According to PBEsol on HSE06 geometries, an N vacancy with added F (charge +2; 1.4 Å into the GaN from the interface at the Ga face (0001) of GaN; nearest its centre are F at 0.0 Å, Ga at 2.1 Å and Ga at 2.1 Å) in a stack of SiO2 on polar-face GaN (remark: atoms' shifts narrowly missed their lab check; one small model of the interface) has an initial-state N 1s binding-energy shift caused by the defect (one atom 3.4 Å from the defect's centre, the higher in value of 2 sorts there) of 0.98 eV and an initial-state Ga 2p binding-energy shift caused by the defect (one atom 3.4 Å from the defect's centre) of 1.04 eV.
At the PBEsol on HSE06 geometries level, an N dangling bond (backed by two Ga and one Al) (charge +1; 0.6 Å into the Al0.25Ga0.75N from the interface at the N face (000-1) of Al0.25Ga0.75N; nearest its centre are N at 0.0 Å, Si at 1.8 Å and Al at 1.9 Å) in a stack of Si3N4 on polar-face Al0.25Ga0.75N (remark: atoms' shifts narrowly missed their lab check; one small model of the interface; the defect has rebonded away from its first site) shows an initial-state N 1s binding-energy shift caused by the defect (one atom 2.9 Å from the defect's centre) of 0.15 eV, an initial-state N 1s binding-energy shift caused by the defect (one atom 3.1 Å from the defect's centre, the 3rd highest in value of 3 sorts there) of 0.32 eV, an initial-state N 1s binding-energy shift caused by the defect (one atom 3.1 Å from the defect's centre, the 2nd highest in value of 3 sorts there) of 0.45 eV, an initial-state N 1s binding-energy shift caused by the defect (one atom 3.1 Å from the defect's centre, the highest in value of 3 sorts there) of 3.05 eV, an initial-state N 1s binding-energy shift caused by the defect (one atom 3.2 Å from the defect's centre, the 3rd highest in value of 3 sorts there) of 0.11 eV and an initial-state N 1s binding-energy shift caused by the defect (one atom 3.2 Å from the defect's centre, the 2nd highest in value of 3 sorts there) of 0.23 eV.